First-principles data

With r2SCAN+D3(BJ), we obtain for an atomically thin sheet of rhombohedral ZnIn$_2$S$_4$ in R3m (1 layer thick) a cleavage energy of 0.6 J/m2.

With DFT-LDA, we obtain for a sheet of BN in P-6m2 (1 layer) a cleavage energy of 0.3 J/m2.